Relaxed structures from a DFT study of these cases, among others:
- the reaction Ga(acac)2* + F* + Hacac(g) → Ga(acac)3* + HF(g) at a top Ga atom (originally bonded to 6 F) on GaF3(01-12) at its sixfold site
- the reaction Ga(acac)3* → Ga vacancy + Ga(acac)3(g) at a top Ga atom (originally bonded to 6 F) on GaF3(01-12) at its sixfold site
- the reaction Ga* + 3 F* → Ga vacancy + GaF3(g) at a top Ga atom (originally bonded to 6 F) on GaF3(01-12) at its sixfold site
- the reaction Ga* + 3 F* + 3 Hacac(g) → Ga vacancy + Ga(acac)3(g) + 3 HF(g) at a top Ga atom (originally bonded to 6 F) on GaF3(01-12) at its sixfold site
- the vacancy left by removing a top Ga atom (originally bonded to 6 F) and 3 F on GaF3(01-12) at its sixfold site
- the etch reaction GaF3(s) + 3 Hacac(g) → Ga(acac)3(g) + 3 HF(g) of bulk GaF3 (R-3c)
- the reaction Ga(acac)2* + F* + Sn(acac)2(g) → Ga(acac)3* + SnF(acac)(g) at a top Ga atom (originally bonded to 6 F) on GaF3(01-12) at its sixfold site
- the reaction Ga* + 3 F* + 3 Sn(acac)2(g) → Ga vacancy + Ga(acac)3(g) + 3 SnF(acac)(g) at a top Ga atom (originally bonded to 6 F) on GaF3(01-12) at its sixfold site

They can include metastable forms and reference structures, such as a clean host or a free molecule. Learned potentials proposed many of the starting structures, and made any amorphous part.

A slab (C15F141Ga48H21O6), relaxed in r2SCAN+rVV10 with the first 56 atoms held:
231
Lattice="14.2072 0 0 0.9766 14.1736 0 0 0 30" pbc="T T F"
F 6.819 0.623 6
F 13.922 0.623 6
F 3.511 4.167 6.001
F 10.614 4.166 6
F 7.306 7.71 6
F 14.411 7.71 6
F 3.999 11.253 6
F 11.103 11.253 6
F 2.131 0.551 7.268
F 9.235 0.551 7.268
F 4.355 1.89 7.332
F 11.459 1.89 7.331
F 5.927 4.095 7.269
F 13.031 4.095 7.268
F 1.047 5.433 7.332
F 8.151 5.433 7.331
F 2.62 7.638 7.269
F 9.723 7.638 7.268
F 4.843 8.977 7.332
F 11.947 8.977 7.331
F 6.415 11.182 7.269
F 13.519 11.181 7.269
F 1.536 12.52 7.332
F 8.639 12.52 7.331
Ga 0.254 0.226 7.605
Ga 7.357 0.226 7.605
Ga 4.05 3.77 7.606
Ga 11.153 3.77 7.605
Ga 0.742 7.313 7.606
Ga 7.846 7.313 7.605
Ga 4.538 10.857 7.606
Ga 11.642 10.857 7.605
Ga 3.792 0.278 8.02
Ga 10.896 0.278 8.02
Ga 0.484 3.821 8.02
Ga 7.588 3.821 8.02
Ga 4.28 7.365 8.02
Ga 11.384 7.365 8.02
Ga 0.973 10.908 8.02
Ga 8.076 10.908 8.02
F 7.137 2.047 8.249
F 14.241 2.047 8.249
F 2.252 3.317 8.225
F 9.355 3.317 8.225
F 3.829 5.591 8.25
F 10.933 5.591 8.249
F 6.048 6.86 8.226
F 13.151 6.86 8.225
F 7.626 9.134 8.249
F 14.729 9.134 8.25
F 2.74 10.403 8.226
F 9.844 10.403 8.225
F 4.318 12.678 8.249
F 11.421 12.678 8.249
F 6.536 13.947 8.225
F 13.639 13.947 8.225
F 4.547 3.416 9.473
F 11.681 3.452 9.463
F 1.208 7.027 9.52
F 8.387 7.001 9.468
F 5.052 10.549 9.473
F 12.181 10.535 9.455
F 1.752 14.07 9.461
F 8.869 14.076 9.454
F 3.403 0.863 9.713
F 10.513 0.899 9.703
F 7.212 4.432 9.702
F 14.319 4.421 9.712
F 3.939 7.919 9.731
F 11.036 7.993 9.708
F 7.684 11.537 9.69
F 14.802 11.513 9.706
F 5.762 0.877 10.837
F 8.134 2.251 10.845
F 9.571 4.445 10.842
F 4.816 5.717 10.816
F 6.285 7.984 10.81
F 10.061 11.555 10.779
F 12.867 0.906 10.853
F 1.004 2.241 10.867
F 2.464 4.404 10.92
F 11.904 5.814 10.874
F 1.477 9.322 10.946
F 8.619 9.337 10.886
F 2.952 11.525 10.889
F 5.285 12.851 10.9
F 12.399 12.906 10.858
F 13.38 7.997 11.005
Ga 0.466 0.469 11.202
Ga 7.57 0.487 11.189
Ga 4.279 3.997 11.243
Ga 11.368 4.035 11.205
Ga 8.039 7.564 11.229
Ga 11.849 11.125 11.186
Ga 0.986 7.539 11.346
Ga 4.752 11.057 11.254
Ga 8.32 11.126 11.423
Ga 4.022 0.451 11.467
Ga 11.123 0.502 11.467
Ga 0.708 4.015 11.477
Ga 7.824 4.025 11.458
Ga 4.562 7.499 11.533
Ga 11.603 7.593 11.474
Ga 1.199 11.109 11.459
F 2.208 0.06 11.843
F 9.315 0.089 11.835
F 10.83 2.327 11.839
F 6.037 3.546 11.808
F 13.098 3.604 11.832
F 7.547 5.839 11.835
F 2.726 7.08 11.827
F 9.796 7.175 11.835
F 4.221 9.359 11.816
F 11.306 9.43 11.835
F 6.535 10.671 11.816
F 13.584 10.722 11.828
F 0.898 12.944 11.825
F 8.023 12.958 11.813
F 3.753 2.273 11.863
F 14.601 5.818 11.876
F 11.468 11.802 12.949
F 0.084 1.106 12.974
F 7.183 1.157 12.958
F 11.002 4.683 12.986
F 7.646 8.18 13.039
F 4.46 11.666 13.048
F 3.939 4.561 13.074
F 5.131 7.037 13.136
F 8.986 10.86 13.131
F 4.58 0.093 13.226
F 11.646 0.173 13.237
F 1.179 3.637 13.242
F 8.428 3.667 13.202
F 12.065 7.248 13.249
F 0.755 8.061 13.192
F 1.731 10.798 13.209
F 6.311 4.512 14.29
F 6.855 11.773 14.277
F 13.827 11.775 14.379
F 2.048 13.072 14.446
F 9.239 13.172 14.355
F 2.492 0.992 14.483
F 9.587 1.126 14.488
F 11.942 2.485 14.497
F 8.482 6.047 14.477
F 9.984 8.135 14.537
F 5.083 9.398 14.471
F 12.388 9.582 14.485
Ga 0.673 0.688 14.643
Ga 7.782 0.765 14.626
F 4.908 2.315 14.571
F 13.356 4.602 14.579
F 1.555 5.926 14.574
Ga 12.05 11.393 14.62
Ga 4.531 4.119 14.745
Ga 11.548 4.287 14.676
Ga 5.153 11.217 14.721
Ga 8.159 7.864 14.753
F 2.98 8.188 14.865
Ga 8.632 11.463 14.94
Ga 8.044 4.258 15.015
Ga 1.162 7.716 15.027
Ga 1.388 11.344 15.009
Ga 4.284 0.562 15.067
Ga 11.389 0.719 15.088
Ga 0.983 4.183 15.092
Ga 11.79 7.814 15.063
F 8.095 9.704 15.174
F 2.789 3.643 15.272
F 0.81 9.589 15.34
F 3.262 10.819 15.285
F 6.186 0.206 15.372
F 13.232 0.233 15.351
F 0.487 2.325 15.437
F 7.595 2.403 15.438
F 9.893 3.845 15.371
F 13.57 7.31 15.355
F 10.433 10.956 15.377
F 4.824 12.906 15.408
F 11.886 13.051 15.435
F 11.325 5.953 15.458
O 4.709 5.153 16.244
Ga 3.942 9.068 16.207
O 7.108 7.809 16.276
O 5.492 10.327 16.56
F 1.102 11.939 16.642
F 8.273 12.019 16.578
F 3.921 0.932 16.749
F 11.073 1.248 16.726
F 7.689 4.722 16.681
F 11.463 8.364 16.715
F 0.7 4.559 16.786
O 1.582 7.631 16.893
H 5.926 2.963 17.141
O 4.537 7.572 17.083
C 7.536 8.227 17.423
C 4.938 4.809 17.462
H 4.238 2.82 17.614
H 9.59 7.748 17.565
O 3.069 9.959 17.632
C 6.241 10.414 17.627
H 6.163 12.526 17.705
C 5.158 3.383 17.793
H 14.091 6.033 17.927
H 8.491 6.392 17.862
H 13.006 7.434 17.854
C 0.85 7.928 17.91
C 8.644 7.457 18.047
C 7.06 9.38 18.076
C 13.927 7.042 18.298
C 4.62 7.112 18.274
C 6.117 11.68 18.39
C 4.915 5.769 18.475
C 2.105 10.015 18.473
C 1.101 9.071 18.672
H 5.463 3.246 18.827
H 5.119 11.697 18.841
H 2.295 12.101 18.755
H 7.545 9.58 19.022
H 8.748 7.666 19.11
H 6.881 11.785 19.155
H 4.677 9.001 19.309
H 13.791 7.05 19.38
C 2.164 11.211 19.37
H 5.063 5.425 19.488
C 4.382 7.97 19.478
H 14.627 9.265 19.489
H 3.312 7.96 19.706
H 3.034 11.12 20.028
H 1.27 11.314 19.98
H 4.912 7.569 20.34

A slab (C15F141Ga48H21O6), relaxed in r2SCAN+rVV10 with the first 56 atoms held:
231
Lattice="14.2072 0 0 0.9766 14.1736 0 0 0 30" pbc="T T F"
F 6.819 0.623 6
F 13.922 0.623 6
F 3.511 4.167 6.001
F 10.614 4.166 6
F 7.306 7.71 6
F 14.411 7.71 6
F 3.999 11.253 6
F 11.103 11.253 6
F 2.131 0.551 7.268
F 9.235 0.551 7.268
F 4.355 1.89 7.332
F 11.459 1.89 7.331
F 5.927 4.095 7.269
F 13.031 4.095 7.268
F 1.047 5.433 7.332
F 8.151 5.433 7.331
F 2.62 7.638 7.269
F 9.723 7.638 7.268
F 4.843 8.977 7.332
F 11.947 8.977 7.331
F 6.415 11.182 7.269
F 13.519 11.181 7.269
F 1.536 12.52 7.332
F 8.639 12.52 7.331
Ga 0.254 0.226 7.605
Ga 7.357 0.226 7.605
Ga 4.05 3.77 7.606
Ga 11.153 3.77 7.605
Ga 0.742 7.313 7.606
Ga 7.846 7.313 7.605
Ga 4.538 10.857 7.606
Ga 11.642 10.857 7.605
Ga 3.792 0.278 8.02
Ga 10.896 0.278 8.02
Ga 0.484 3.821 8.02
Ga 7.588 3.821 8.02
Ga 4.28 7.365 8.02
Ga 11.384 7.365 8.02
Ga 0.973 10.908 8.02
Ga 8.076 10.908 8.02
F 7.137 2.047 8.249
F 14.241 2.047 8.249
F 2.252 3.317 8.225
F 9.355 3.317 8.225
F 3.829 5.591 8.25
F 10.933 5.591 8.249
F 6.048 6.86 8.226
F 13.151 6.86 8.225
F 7.626 9.134 8.249
F 14.729 9.134 8.25
F 2.74 10.403 8.226
F 9.844 10.403 8.225
F 4.318 12.678 8.249
F 11.421 12.678 8.249
F 6.536 13.947 8.225
F 13.639 13.947 8.225
F 4.543 3.418 9.479
F 11.684 3.452 9.465
F 1.215 7.014 9.506
F 8.39 6.998 9.466
F 12.175 10.534 9.456
F 5.045 10.558 9.475
F 1.751 14.075 9.463
F 8.869 14.079 9.458
F 3.403 0.863 9.716
F 10.516 0.9 9.705
F 7.214 4.427 9.704
F 14.322 4.423 9.714
F 3.937 7.903 9.73
F 11.043 7.991 9.709
F 7.695 11.539 9.692
F 14.78 11.527 9.695
F 5.762 0.874 10.849
F 9.574 4.44 10.846
F 4.813 5.711 10.824
F 6.286 7.986 10.814
F 10.054 11.547 10.797
F 12.867 0.911 10.859
F 1.005 2.247 10.876
F 8.134 2.247 10.855
F 2.468 4.405 10.934
F 11.914 5.811 10.879
F 1.464 9.328 10.918
F 8.62 9.338 10.881
F 2.934 11.54 10.856
F 5.276 12.856 10.898
F 12.396 12.906 10.86
F 13.385 7.992 11.003
Ga 0.466 0.473 11.203
Ga 7.569 0.483 11.196
Ga 11.371 4.034 11.206
Ga 8.046 7.563 11.224
Ga 11.843 11.124 11.186
Ga 4.284 3.995 11.256
Ga 0.998 7.54 11.312
Ga 4.733 11.061 11.266
Ga 1.194 11.118 11.436
Ga 8.307 11.12 11.437
Ga 4.02 0.445 11.474
Ga 11.123 0.501 11.468
Ga 0.71 4.023 11.479
Ga 7.825 4.023 11.461
Ga 4.569 7.507 11.54
Ga 11.608 7.59 11.476
F 9.317 0.091 11.84
F 10.837 2.328 11.846
F 6.041 3.544 11.818
F 13.103 3.609 11.84
F 7.554 5.837 11.833
F 2.725 7.078 11.824
F 9.806 7.168 11.83
F 4.164 9.357 11.764
F 11.312 9.424 11.841
F 6.52 10.694 11.803
F 13.582 10.724 11.822
F 8.026 12.956 11.824
F 15.098 12.952 11.825
F 2.203 0.069 11.854
F 3.757 2.267 11.87
F 0.401 5.828 11.878
F 11.455 11.8 12.946
F 0.087 1.117 12.98
F 7.182 1.146 12.97
F 11.005 4.686 12.99
F 7.681 8.182 13.021
F 4.394 11.689 13.035
F 3.941 4.524 13.107
F 5.126 6.992 13.129
F 4.57 0.077 13.24
F 11.651 0.174 13.241
F 8.424 3.662 13.208
F 0.778 8.078 13.161
F 1.73 10.806 13.182
F 8.938 10.836 13.159
F 1.191 3.67 13.254
F 12.079 7.246 13.259
F 5.446 9.469 14.065
F 6.297 4.471 14.326
F 6.841 11.788 14.401
F 13.815 11.785 14.353
F 9.238 13.149 14.371
F 2.488 0.977 14.527
F 9.586 1.109 14.496
F 11.95 2.485 14.507
F 8.453 6.028 14.479
F 12.381 9.575 14.479
F 2.043 13.075 14.452
Ga 0.67 0.699 14.649
Ga 7.777 0.735 14.635
F 13.366 4.614 14.557
F 9.97 8.075 14.58
Ga 12.039 11.391 14.615
F 4.866 2.269 14.655
Ga 11.554 4.285 14.674
F 1.587 5.97 14.65
Ga 8.111 7.853 14.745
Ga 5.105 11.078 14.682
Ga 4.524 4.081 14.784
F 3.044 8.208 14.95
Ga 8.044 4.24 15.021
Ga 1.188 7.767 14.966
Ga 1.377 11.361 14.972
Ga 8.608 11.441 14.979
Ga 4.273 0.456 15.091
Ga 11.384 0.713 15.09
Ga 0.972 4.196 15.099
Ga 11.797 7.809 15.065
F 2.766 3.658 15.313
F 0.762 9.601 15.266
F 8.14 9.662 15.276
F 3.181 10.687 15.313
F 6.182 0.175 15.392
F 13.236 0.235 15.361
F 0.476 2.342 15.442
F 7.603 2.377 15.443
F 9.901 3.849 15.374
F 13.621 7.337 15.368
F 10.436 10.94 15.37
F 4.766 12.79 15.388
F 11.892 13.045 15.443
F 11.37 5.944 15.479
O 6.984 7.726 16.217
O 4.695 5.119 16.303
O 5.25 10.041 16.476
Ga 3.513 9.004 16.595
F 1.069 11.89 16.63
F 8.363 12.008 16.637
F 11.085 1.247 16.73
F 7.7 4.688 16.696
F 11.507 8.354 16.728
F 3.912 0.801 16.781
F 0.666 4.603 16.787
O 1.676 7.974 16.943
H 6.007 2.948 17.136
O 4.333 7.513 17.311
C 7.392 8.133 17.37
H 4.311 2.712 17.546
C 4.933 4.737 17.505
H 9.483 7.811 17.459
C 5.996 10.222 17.546
H 6.383 12.285 17.519
H 14.225 6.22 17.744
C 5.201 3.305 17.779
H 8.495 6.377 17.78
H 13.07 7.567 17.825
O 3.02 10.207 17.948
C 8.573 7.451 17.962
C 0.885 8.154 17.967
C 6.842 9.243 18.044
C 14.013 7.174 18.221
C 5.907 11.558 18.184
H 4.862 11.848 18.289
C 4.489 6.975 18.462
C 4.878 5.646 18.57
C 1.998 10.241 18.724
H 5.478 3.13 18.815
C 1.032 9.242 18.819
H 1.608 12.279 18.922
H 8.687 7.665 19.023
H 7.327 9.488 18.98
H 6.432 11.592 19.136
H 13.881 7.05 19.297
H 5.064 5.255 19.558
H 4.597 8.784 19.605
H 14.498 9.345 19.599
C 1.911 11.457 19.577
C 4.222 7.766 19.705
H 3.14 7.826 19.859
H 2.893 11.705 19.983
H 1.183 11.351 20.377
H 4.664 7.293 20.579

A slab (C15F141Ga48H21O6), relaxed in r2SCAN+rVV10 with the first 56 atoms held:
231
Lattice="14.2072 0 0 0.9766 14.1736 0 0 0 30" pbc="T T F"
F 6.819 0.623 6
F 13.922 0.623 6
F 3.511 4.167 6.001
F 10.614 4.166 6
F 7.306 7.71 6
F 14.411 7.71 6
F 3.999 11.253 6
F 11.103 11.253 6
F 2.131 0.551 7.268
F 9.235 0.551 7.268
F 4.355 1.89 7.332
F 11.459 1.89 7.331
F 5.927 4.095 7.269
F 13.031 4.095 7.268
F 1.047 5.433 7.332
F 8.151 5.433 7.331
F 2.62 7.638 7.269
F 9.723 7.638 7.268
F 4.843 8.977 7.332
F 11.947 8.977 7.331
F 6.415 11.182 7.269
F 13.519 11.181 7.269
F 1.536 12.52 7.332
F 8.639 12.52 7.331
Ga 0.254 0.226 7.605
Ga 7.357 0.226 7.605
Ga 4.05 3.77 7.606
Ga 11.153 3.77 7.605
Ga 0.742 7.313 7.606
Ga 7.846 7.313 7.605
Ga 4.538 10.857 7.606
Ga 11.642 10.857 7.605
Ga 3.792 0.278 8.02
Ga 10.896 0.278 8.02
Ga 0.484 3.821 8.02
Ga 7.588 3.821 8.02
Ga 4.28 7.365 8.02
Ga 11.384 7.365 8.02
Ga 0.973 10.908 8.02
Ga 8.076 10.908 8.02
F 7.137 2.047 8.249
F 14.241 2.047 8.249
F 2.252 3.317 8.225
F 9.355 3.317 8.225
F 3.829 5.591 8.25
F 10.933 5.591 8.249
F 6.048 6.86 8.226
F 13.151 6.86 8.225
F 7.626 9.134 8.249
F 14.729 9.134 8.25
F 2.74 10.403 8.226
F 9.844 10.403 8.225
F 4.318 12.678 8.249
F 11.421 12.678 8.249
F 6.536 13.947 8.225
F 13.639 13.947 8.225
F 5.061 10.528 9.448
F 4.527 3.472 9.521
F 11.693 3.451 9.465
F 1.217 7.005 9.483
F 8.371 7.011 9.495
F 12.16 10.531 9.462
F 1.744 14.078 9.457
F 8.865 14.063 9.452
F 3.393 0.87 9.701
F 10.511 0.893 9.705
F 7.223 4.438 9.702
F 14.347 4.427 9.718
F 3.965 7.928 9.729
F 11.054 7.977 9.717
F 7.686 11.517 9.701
F 14.761 11.528 9.69
F 5.759 0.859 10.841
F 12.855 0.909 10.836
F 8.145 2.228 10.836
F 9.593 4.431 10.84
F 2.921 11.538 10.817
F 10.035 11.523 10.821
F 5.268 12.846 10.847
F 1.009 2.251 10.872
F 4.853 5.721 10.919
F 11.938 5.798 10.895
F 6.301 7.978 10.897
F 1.46 9.335 10.897
F 8.615 9.323 10.915
F 12.381 12.889 10.868
F 2.493 4.434 11.002
F 13.388 7.997 11.008
Ga 0.452 0.482 11.199
Ga 7.564 0.468 11.187
Ga 11.388 4.02 11.212
Ga 4.721 11.071 11.199
Ga 11.829 11.109 11.199
Ga 0.993 7.538 11.274
Ga 8.065 7.545 11.286
Ga 4.005 0.445 11.449
Ga 4.3 4.003 11.366
Ga 7.841 4.006 11.437
Ga 1.177 11.127 11.43
Ga 11.121 0.487 11.469
Ga 0.73 4.024 11.486
Ga 4.549 7.522 11.53
Ga 11.619 7.575 11.49
Ga 8.286 11.102 11.454
F 2.71 7.06 11.746
F 2.185 0.044 11.814
F 9.312 0.067 11.824
F 3.719 2.257 11.827
F 10.846 2.315 11.849
F 6.076 3.511 11.823
F 13.122 3.599 11.841
F 9.837 7.122 11.836
F 4.176 9.396 11.793
F 6.488 10.676 11.81
F 13.569 10.714 11.822
F 8.025 12.94 11.832
F 15.076 12.961 11.809
F 7.567 5.808 11.874
F 14.598 5.832 11.875
F 11.308 9.405 11.853
F 7.178 1.134 12.96
F 14.246 1.139 12.969
F 11.015 4.664 13.004
F 4.354 11.672 12.983
F 11.42 11.773 12.964
F 0.863 8.108 13.121
F 7.829 8.122 13.105
F 11.678 0.145 13.232
F 1.252 3.636 13.249
F 8.475 3.624 13.174
F 4.076 4.506 13.241
F 4.917 7.242 13.214
F 8.88 10.803 13.196
F 1.71 10.855 13.17
F 5.51 14.136 13.178
F 12.089 7.248 13.284
F 4.746 2.229 14.208
F 6.747 11.789 14.28
F 2.425 1.002 14.352
F 9.59 1.016 14.357
F 6.363 4.466 14.36
F 1.69 5.97 14.446
F 13.764 11.755 14.379
F 11.934 2.473 14.511
F 13.409 4.574 14.491
F 8.74 5.96 14.505
F 12.354 9.566 14.534
F 1.939 13.13 14.503
F 9.138 13.111 14.504
Ga 7.775 0.732 14.623
Ga 0.626 0.761 14.649
Ga 11.977 11.372 14.645
Ga 11.6 4.276 14.68
Ga 4.934 11.284 14.67
F 10.059 8.119 14.782
Ga 1.216 7.725 14.898
Ga 8.212 7.759 14.893
Ga 4.224 0.592 14.975
Ga 4.669 3.957 15.001
Ga 1.052 4.245 15.05
Ga 8.134 4.225 14.956
Ga 1.352 11.363 15.002
Ga 8.45 11.363 14.989
Ga 11.347 0.693 15.072
Ga 11.895 7.765 15.122
F 6.508 7.011 15.155
F 0.794 9.555 15.173
F 5.415 9.706 15.209
F 13.714 7.217 15.319
F 8.001 9.552 15.331
F 3.164 10.93 15.282
F 6.135 0.3 15.365
F 13.197 0.324 15.409
F 7.838 2.39 15.439
F 2.849 3.72 15.409
F 9.942 3.861 15.447
F 10.334 10.947 15.387
F 4.791 12.948 15.44
F 0.534 2.404 15.473
F 11.444 5.912 15.513
F 11.859 13.028 15.461
O 2.454 7.867 16.261
O 5.582 2.898 16.385
O 4.681 5.313 16.536
F 3.709 1.019 16.616
F 7.531 4.895 16.581
F 10.919 1.241 16.681
F 0.699 4.835 16.674
F 0.959 11.803 16.668
F 8.076 11.848 16.653
F 11.876 8.262 16.817
Ga 6.264 6.453 16.92
O 8.036 7.472 16.966
H 10.106 9.085 17.187
O 5.112 7.898 17.263
C 2.282 8.635 17.3
H 14.367 8.22 17.404
H 6.426 10.199 17.506
C 5.217 2.739 17.575
C 4.052 4.859 17.666
H 2.254 5.925 17.724
H 14.831 9.901 17.731
H 8.742 10.053 17.732
H 6.178 0.844 17.752
C 4.718 8.986 17.781
C 0.914 8.856 17.863
C 3.351 9.259 17.932
C 9.367 9.185 17.978
C 8.503 7.995 18.066
C 4.282 3.619 18.168
C 5.725 9.956 18.307
C 5.88 1.678 18.382
C 3.133 5.784 18.357
H 3.592 6.756 18.52
H 3.083 10.05 18.62
O 6.442 5.934 18.732
H 5.263 10.875 18.663
H 6.778 2.115 18.831
H 0.938 8.654 18.936
H 9.875 9.373 18.92
H 3.809 3.343 19.098
H 6.301 9.502 19.118
H 5.229 1.332 19.182
H 2.813 5.352 19.303
C 8.161 7.477 19.315
C 7.223 6.479 19.587
H 8.666 7.914 20.164
H 7.263 4.909 21
C 7.048 5.98 20.985
H 6.005 6.098 21.282
H 7.697 6.487 21.694
